Relaxed structures from a DFT study of O on As's site at the Ga core of the perfect 60° dislocation in GaAs (F-43m)

They can include metastable forms and reference structures, such as a clean host or a free molecule. Learned potentials proposed many of the starting structures, and made any amorphous part.

The defect in the dipole's cell (As287Ga288O, charge +1), relaxed in r2SCAN:
576
Lattice="18.9511 -19.7375 -0.8986 22.6495 19.7375 0.508 0 0 16.0337" pbc="T T T"
As 24.835 -0.409 -0.214
Ga 27.071 0.493 -0.206
As 23.03 -3.691 0.011
Ga 18.335 -2.878 -0.008
Ga 25.34 -2.838 0.02
Ga 23.192 -6.155 0.139
As 16.093 -3.756 0.078
As 20.637 -16.862 0.205
Ga 23.018 -16.023 0.202
As 23.189 -13.554 0.232
As 25.611 -10.263 0.229
Ga 20.933 -9.446 0.218
As 20.882 -6.982 0.158
As 27.963 -6.898 0.206
Ga 16.262 -6.201 0.217
As 30.342 -3.402 0.183
Ga 16.096 -16.043 0.261
As 16.272 -13.586 0.32
Ga 25.554 -12.756 0.25
Ga 18.577 -12.742 0.258
As 18.627 -10.283 0.262
Ga 27.956 -9.42 0.273
Ga 30.3 -5.96 0.275
Ga 14.049 -9.506 0.377
As 14.004 -7.076 0.381
Ga 11.642 -3.017 0.405
As 11.133 -0.644 0.381
O 30.362 3.001 0.443
As 11.763 -10.334 0.501
Ga 32.865 -2.704 0.479
Ga 9.475 -6.377 0.616
As 7.163 -7.064 0.725
As 9.469 -3.993 0.744
As 40.411 -0.436 0.659
Ga 35.829 0.439 0.695
As 33.407 -0.278 0.756
As 36.431 2.863 0.834
Ga 32.042 3.861 0.788
Ga 5.171 -2.86 0.875
Ga 34.397 6.985 0.943
Ga 1.184 0.438 1.043
As 32.075 6.268 1.026
As 5.706 -0.442 1.069
Ga 8.131 0.333 1.066
As 8.819 2.747 1.137
Ga 29.817 10.263 1.166
Ga 11.356 3.458 1.27
As 11.315 6.01 1.254
Ga 13.652 6.931 1.335
Ga 27.609 7.006 1.29
As 27.54 9.441 1.278
As 13.658 9.453 1.28
Ga 25.337 13.576 1.344
As 18.41 6.152 1.424
As 25.331 6.176 1.389
Ga 20.719 6.978 1.426
As 20.673 9.442 1.388
Ga 16.003 10.278 1.355
Ga 22.979 10.275 1.366
As 23.031 12.734 1.384
As 16.063 12.766 1.355
Ga 18.422 13.56 1.396
As 25.506 16.032 1.419
As 14.443 -0.54 1.548
As 16.258 2.837 1.476
As 23.251 2.861 1.545
Ga 18.567 3.685 1.515
Ga 25.508 3.733 1.507
As 18.616 16.026 1.453
Ga 20.987 16.862 1.461
Ga 16.677 0.388 1.674
As 21.366 -0.434 1.76
As 28.43 -0.114 1.768
Ga 23.631 0.417 1.754
As 19.52 -3.71 2.018
Ga 21.803 -2.876 1.984
Ga 30.004 1.843 2.036
As 26.656 -3.565 2.061
Ga 14.927 -2.927 2.063
Ga 29.002 -2.586 2.096
As 17.184 -16.888 2.248
Ga 19.523 -16.024 2.213
Ga 22.042 -12.724 2.235
As 22.103 -10.254 2.224
Ga 24.437 -9.425 2.221
As 17.422 -7.009 2.221
As 24.414 -6.941 2.158
Ga 19.703 -6.166 2.152
Ga 26.745 -6.067 2.182
As 19.71 -13.562 2.256
Ga 15.173 -12.725 2.33
As 29.12 -10.306 2.294
Ga 17.484 -9.457 2.268
As 31.476 -6.87 2.306
As 15.198 -10.292 2.367
Ga 12.864 -6.278 2.401
Ga 33.853 -6.102 2.449
As 12.743 -3.862 2.388
Ga 10.624 -9.554 2.529
As 33.999 -3.618 2.494
As 10.608 -7.149 2.591
Ga 36.431 -2.858 2.557
As 36.932 -0.424 2.673
Ga 39.319 0.416 2.666
Ga 32.226 0.845 2.676
Ga 6.077 -6.217 2.751
Ga 8.46 -3.096 2.789
Ga 35.363 3.819 2.812
As 6.16 -3.785 2.854
As 33.052 3.14 2.886
As 35.53 6.228 2.933
As 2.265 -0.419 3.039
As 9.043 -0.728 3.093
Ga 4.643 0.436 3.07
As 5.2 2.864 3.102
Ga 7.651 3.626 3.135
Ga 30.962 7.039 3.075
As 30.955 9.455 3.136
As 7.76 6.119 3.16
As 28.74 6.095 3.232
Ga 10.14 6.901 3.236
As 12.669 2.709 3.314
Ga 28.812 3.616 3.255
Ga 12.489 10.335 3.261
Ga 26.409 10.278 3.287
As 26.432 12.72 3.33
Ga 13.146 0.24 3.432
Ga 14.992 3.64 3.435
As 14.881 6.126 3.364
As 21.889 6.155 3.437
Ga 17.21 6.968 3.412
Ga 24.173 6.995 3.391
As 17.181 9.446 3.369
As 24.119 9.447 3.363
Ga 19.511 10.263 3.39
As 19.573 12.73 3.398
Ga 21.902 13.561 3.395
Ga 24.432 16.883 3.435
As 19.779 2.859 3.545
Ga 22.064 3.697 3.529
As 22.097 16.021 3.455
As 26.546 2.912 3.561
As 17.899 -0.441 3.725
Ga 20.166 0.41 3.726
Ga 27.041 0.501 3.691
As 24.823 -0.436 3.795
As 23.019 -3.705 4.017
Ga 18.337 -2.876 4
Ga 25.328 -2.86 4.021
Ga 23.186 -6.166 4.144
As 16.095 -3.75 4.087
As 20.638 -16.864 4.207
Ga 16.067 -16.043 4.242
Ga 23.019 -16.023 4.207
As 23.19 -13.554 4.239
As 25.611 -10.262 4.235
Ga 20.928 -9.451 4.224
As 20.877 -6.989 4.164
As 27.963 -6.896 4.209
Ga 16.268 -6.192 4.224
As 30.335 -3.394 4.179
As 16.262 -13.587 4.321
Ga 25.555 -12.755 4.256
Ga 18.57 -12.746 4.263
As 18.622 -10.286 4.267
Ga 27.957 -9.419 4.276
Ga 30.3 -5.954 4.27
Ga 14.066 -9.484 4.387
As 14.01 -7.06 4.391
Ga 11.642 -3.021 4.411
As 11.134 -0.648 4.388
As 11.781 -10.293 4.518
Ga 32.847 -2.678 4.474
Ga 9.474 -6.382 4.621
As 33.35 -0.229 4.621
Ga 35.796 0.457 4.646
As 7.163 -7.074 4.727
As 40.413 -0.438 4.656
As 9.47 -3.997 4.75
As 36.388 2.877 4.791
Ga 5.172 -2.86 4.882
Ga 1.185 0.435 5.046
Ga 32.089 3.963 4.998
Ga 34.43 7.039 4.963
As 5.706 -0.442 5.075
Ga 8.131 0.334 5.074
As 8.821 2.747 5.145
As 32.12 6.351 5.074
Ga 27.595 6.992 5.227
Ga 29.816 10.25 5.161
Ga 11.359 3.459 5.279
As 11.317 6.01 5.262
Ga 13.654 6.931 5.343
As 27.535 9.433 5.262
As 13.659 9.453 5.286
Ga 25.338 13.576 5.347
As 29.857 3.15 5.367
As 18.41 6.152 5.433
As 25.314 6.182 5.401
Ga 20.718 6.977 5.435
As 20.674 9.441 5.396
Ga 16.004 10.278 5.362
Ga 22.979 10.274 5.371
As 23.032 12.733 5.391
As 16.064 12.767 5.356
Ga 18.424 13.56 5.402
As 25.507 16.032 5.425
As 16.258 2.838 5.484
Ga 18.565 3.686 5.523
Ga 25.417 3.742 5.524
As 18.616 16.025 5.454
Ga 20.989 16.86 5.465
As 14.444 -0.535 5.557
As 23.188 2.854 5.576
Ga 16.678 0.39 5.683
As 21.365 -0.439 5.77
As 28.264 -0.347 5.783
Ga 23.629 0.416 5.758
As 19.518 -3.713 6.027
Ga 21.801 -2.88 5.991
As 26.608 -3.649 6.07
Ga 14.93 -2.921 6.072
Ga 28.954 -2.742 6.123
As 17.172 -16.884 6.232
Ga 19.515 -16.027 6.209
Ga 22.036 -12.733 6.241
As 22.094 -10.266 6.231
Ga 24.426 -9.447 6.23
As 17.421 -7.011 6.229
As 24.392 -6.971 6.166
Ga 19.703 -6.169 6.16
Ga 26.72 -6.125 6.193
Ga 30.242 0.919 6.156
As 19.705 -13.567 6.26
Ga 15.175 -12.734 6.341
As 29.12 -10.305 6.3
Ga 17.484 -9.461 6.276
As 31.476 -6.868 6.306
As 15.199 -10.298 6.376
Ga 12.872 -6.264 6.412
Ga 33.852 -6.098 6.446
As 12.745 -3.851 6.399
Ga 10.639 -9.523 6.544
As 34.006 -3.609 6.476
As 10.615 -7.124 6.603
Ga 36.437 -2.851 6.556
As 36.918 -0.413 6.635
Ga 39.311 0.419 6.652
Ga 6.078 -6.221 6.754
Ga 8.462 -3.097 6.795
Ga 32.555 0.702 6.781
Ga 35.444 3.781 6.845
As 6.161 -3.787 6.86
As 35.535 6.205 6.943
As 2.267 -0.421 7.044
As 33.163 3.066 6.953
As 9.044 -0.728 7.1
Ga 4.643 0.436 7.076
As 5.201 2.864 7.107
Ga 7.651 3.626 7.141
Ga 30.993 7.114 7.102
As 7.76 6.119 7.167
Ga 10.14 6.902 7.243
As 30.965 9.515 7.156
As 12.673 2.713 7.325
Ga 28.738 3.944 7.331
As 28.705 6.339 7.284
Ga 12.489 10.336 7.266
Ga 26.407 10.276 7.282
As 26.433 12.719 7.332
Ga 13.146 0.244 7.441
Ga 14.997 3.642 7.447
As 14.883 6.128 7.373
Ga 17.213 6.967 7.423
Ga 24.168 7.005 7.404
As 17.184 9.445 7.376
As 24.116 9.453 7.374
Ga 19.514 10.261 7.399
As 19.575 12.729 7.405
Ga 21.904 13.56 7.403
Ga 24.434 16.879 7.443
As 26.588 2.915 7.522
As 21.886 6.157 7.45
As 22.098 16.02 7.461
As 19.758 2.856 7.565
Ga 22.031 3.699 7.558
As 17.898 -0.442 7.735
Ga 20.165 0.408 7.736
Ga 27.051 0.493 7.75
As 24.824 -0.43 7.807
As 23.016 -3.704 8.028
Ga 18.337 -2.876 8.009
Ga 25.328 -2.867 8.031
As 16.095 -3.749 8.096
As 20.635 -16.863 8.207
Ga 23.017 -16.025 8.211
As 23.187 -13.558 8.246
As 25.608 -10.27 8.245
Ga 20.931 -9.451 8.233
As 20.876 -6.988 8.174
As 27.96 -6.914 8.221
Ga 16.27 -6.192 8.233
Ga 23.186 -6.168 8.154
As 30.339 -3.429 8.199
Ga 16.121 -16.041 8.26
As 16.276 -13.584 8.331
Ga 25.553 -12.761 8.265
Ga 18.579 -12.743 8.272
As 18.625 -10.285 8.277
Ga 27.955 -9.431 8.286
Ga 30.303 -5.981 8.285
Ga 14.071 -9.483 8.395
As 14.013 -7.059 8.399
Ga 11.644 -3.012 8.423
As 11.133 -0.639 8.398
As 11.787 -10.293 8.525
Ga 32.882 -2.746 8.491
Ga 9.477 -6.368 8.634
As 40.409 -0.433 8.65
As 7.165 -7.051 8.742
As 33.524 -0.334 8.725
Ga 35.918 0.434 8.686
As 9.471 -3.986 8.762
As 36.466 2.861 8.823
Ga 5.171 -2.86 8.887
Ga 1.183 0.436 9.047
Ga 32.147 3.958 8.99
Ga 34.445 7.037 8.967
As 5.703 -0.442 9.083
Ga 8.129 0.334 9.081
As 32.134 6.347 9.076
As 8.818 2.747 9.153
Ga 29.819 10.278 9.183
As 29.911 3.121 9.256
Ga 11.357 3.46 9.287
As 11.315 6.01 9.27
Ga 27.556 7.096 9.299
As 13.658 9.454 9.293
As 27.521 9.508 9.298
As 18.413 6.154 9.446
As 25.315 6.185 9.411
Ga 13.653 6.932 9.351
As 20.676 9.443 9.408
Ga 16.004 10.279 9.365
Ga 22.982 10.276 9.387
As 23.032 12.735 9.402
As 16.063 12.768 9.357
Ga 18.423 13.561 9.406
Ga 25.341 13.569 9.358
As 25.508 16.027 9.434
As 16.261 2.841 9.502
Ga 18.57 3.688 9.55
Ga 25.449 3.737 9.516
Ga 20.722 6.979 9.45
As 18.619 16.028 9.453
Ga 20.991 16.863 9.47
As 14.446 -0.534 9.566
As 23.211 2.858 9.578
Ga 16.679 0.392 9.694
As 21.366 -0.437 9.78
As 28.273 -0.357 9.812
Ga 23.629 0.417 9.773
As 19.518 -3.711 10.036
Ga 21.8 -2.878 10.003
As 26.607 -3.652 10.08
Ga 14.932 -2.92 10.082
Ga 28.957 -2.766 10.136
Ga 30.278 0.888 10.094
Ga 19.538 -16.026 10.223
As 22.095 -10.265 10.241
Ga 24.426 -9.448 10.238
As 17.423 -7.01 10.238
As 24.391 -6.972 10.175
Ga 19.703 -6.168 10.17
Ga 26.72 -6.131 10.201
As 17.208 -16.887 10.251
As 19.71 -13.565 10.271
Ga 15.185 -12.732 10.35
Ga 22.04 -12.732 10.251
As 29.118 -10.313 10.311
Ga 17.487 -9.459 10.286
As 31.477 -6.883 10.322
As 15.204 -10.296 10.384
Ga 12.874 -6.264 10.421
As 12.747 -3.85 10.408
Ga 33.858 -6.129 10.462
As 34.022 -3.65 10.5
Ga 10.644 -9.524 10.551
As 10.617 -7.125 10.611
Ga 36.454 -2.87 10.57
As 36.987 -0.44 10.676
Ga 39.356 0.414 10.675
Ga 6.075 -6.207 10.769
Ga 8.46 -3.091 10.807
Ga 32.592 0.706 10.766
Ga 35.483 3.782 10.848
As 6.158 -3.776 10.872
As 33.202 3.065 10.944
As 35.546 6.205 10.949
As 9.042 -0.724 11.11
As 2.256 -0.418 11.053
Ga 4.637 0.435 11.084
As 5.194 2.863 11.116
Ga 31.006 7.106 11.106
Ga 7.646 3.623 11.15
As 7.757 6.115 11.176
As 30.971 9.51 11.162
As 12.668 2.713 11.333
Ga 28.772 3.916 11.25
As 28.722 6.319 11.275
Ga 10.138 6.897 11.253
Ga 12.488 10.326 11.277
Ga 26.403 10.292 11.33
Ga 13.146 0.244 11.449
As 14.88 6.13 11.382
Ga 17.21 6.972 11.431
Ga 24.179 6.996 11.423
As 24.12 9.449 11.39
As 17.18 9.451 11.384
Ga 19.511 10.267 11.407
As 19.572 12.735 11.413
As 26.431 12.731 11.358
Ga 21.902 13.566 11.412
As 26.617 2.913 11.521
Ga 14.99 3.643 11.456
As 21.896 6.156 11.466
As 22.095 16.027 11.47
Ga 24.432 16.882 11.451
As 19.799 2.865 11.583
Ga 22.091 3.701 11.587
As 17.902 -0.437 11.744
Ga 20.169 0.414 11.748
As 24.83 -0.428 11.816
Ga 27.06 0.491 11.779
As 23.018 -3.702 12.037
Ga 18.34 -2.872 12.019
Ga 25.33 -2.865 12.043
As 16.098 -3.748 12.105
As 20.637 -16.863 12.228
Ga 23.018 -16.025 12.226
Ga 20.931 -9.449 12.243
As 20.877 -6.987 12.184
As 27.961 -6.913 12.231
Ga 16.272 -6.191 12.242
Ga 23.186 -6.166 12.164
As 30.342 -3.431 12.209
Ga 16.138 -16.041 12.268
As 16.278 -13.584 12.343
As 23.188 -13.557 12.257
Ga 25.553 -12.76 12.275
Ga 18.581 -12.741 12.282
As 18.626 -10.284 12.287
As 25.608 -10.269 12.254
Ga 27.956 -9.431 12.296
Ga 30.304 -5.983 12.296
Ga 14.073 -9.484 12.403
As 14.015 -7.059 12.408
Ga 11.643 -3.014 12.43
As 11.134 -0.641 12.405
As 11.79 -10.296 12.531
Ga 32.889 -2.758 12.496
Ga 9.477 -6.371 12.641
As 7.163 -7.051 12.747
As 33.542 -0.351 12.709
As 40.414 -0.434 12.686
Ga 35.932 0.427 12.69
As 9.471 -3.989 12.769
As 36.49 2.854 12.826
Ga 5.169 -2.858 12.901
Ga 32.176 3.944 12.968
Ga 34.447 7.034 12.972
As 5.699 -0.439 13.093
Ga 8.125 0.335 13.092
Ga 1.186 0.437 13.068
As 32.14 6.338 13.08
As 8.816 2.747 13.162
As 29.95 3.091 13.174
Ga 29.818 10.279 13.185
Ga 11.354 3.458 13.296
As 11.314 6.009 13.28
Ga 27.598 7.027 13.328
As 13.657 9.453 13.306
As 27.54 9.46 13.315
As 25.338 6.175 13.428
Ga 13.651 6.931 13.361
As 20.672 9.445 13.415
Ga 16.003 10.276 13.381
Ga 22.978 10.278 13.395
As 23.029 12.737 13.41
As 16.064 12.763 13.379
Ga 18.423 13.559 13.422
Ga 25.335 13.58 13.375
As 25.504 16.036 13.447
As 16.259 2.84 13.503
Ga 18.567 3.688 13.546
As 18.41 6.155 13.452
Ga 20.72 6.981 13.458
As 18.62 16.025 13.478
Ga 20.991 16.864 13.486
As 14.445 -0.535 13.574
As 23.304 2.874 13.611
Ga 25.578 3.737 13.584
Ga 16.678 0.391 13.7
As 21.375 -0.428 13.787
As 28.268 -0.347 13.833
Ga 23.64 0.426 13.785
As 19.523 -3.707 14.045
Ga 21.806 -2.87 14.013
Ga 30.306 0.867 14.041
As 26.611 -3.644 14.09
Ga 14.931 -2.921 14.09
Ga 28.958 -2.749 14.141
Ga 19.525 -16.026 14.241
Ga 24.427 -9.444 14.247
As 17.424 -7.01 14.248
As 24.393 -6.968 14.184
Ga 19.705 -6.165 14.18
Ga 26.721 -6.122 14.21
As 17.187 -16.885 14.279
As 19.709 -13.565 14.282
Ga 22.039 -12.731 14.261
As 22.096 -10.264 14.25
As 29.119 -10.307 14.322
Ga 17.486 -9.459 14.296
As 31.475 -6.872 14.337
Ga 15.179 -12.733 14.361
As 15.201 -10.298 14.394
Ga 12.874 -6.265 14.428
As 12.746 -3.852 14.416
Ga 33.854 -6.113 14.479
As 34.012 -3.63 14.527
Ga 10.646 -9.523 14.556
As 10.618 -7.125 14.619
Ga 36.442 -2.858 14.586
As 36.939 -0.423 14.719
Ga 39.325 0.418 14.699
Ga 32.598 0.673 14.738
Ga 6.076 -6.216 14.779
Ga 8.46 -3.095 14.815
Ga 35.505 3.779 14.846
As 6.159 -3.783 14.881
As 33.243 3.024 14.896
As 35.541 6.2 14.957
As 9.043 -0.727 15.117
As 2.263 -0.417 15.068
Ga 4.641 0.437 15.098
As 5.198 2.865 15.129
Ga 31.004 7.135 15.099
Ga 7.648 3.626 15.161
As 7.759 6.119 15.187
As 30.971 9.527 15.164
As 12.668 2.71 15.34
Ga 29.069 3.808 15.343
As 28.776 6.231 15.309
Ga 10.139 6.901 15.263
Ga 12.488 10.333 15.289
Ga 26.409 10.276 15.329
As 14.88 6.127 15.39
Ga 17.209 6.969 15.439
Ga 24.178 6.998 15.426
As 17.181 9.446 15.396
As 24.119 9.449 15.392
Ga 19.51 10.264 15.417
As 19.572 12.731 15.425
As 26.432 12.72 15.362
Ga 21.901 13.563 15.422
Ga 13.145 0.241 15.457
Ga 14.991 3.641 15.462
As 21.894 6.155 15.466
As 22.096 16.024 15.483
Ga 24.43 16.885 15.464
As 19.784 2.859 15.573
As 26.808 2.934 15.608
Ga 22.07 3.697 15.567
As 17.899 -0.442 15.75
Ga 20.166 0.41 15.751
